HfNb5 [Cmmm, No. 65] / r²SCAN, with independent particles / thin-film extinction coefficient (k) at λ = 193 nm 2.73 / film refractive index at 193 nm 0.94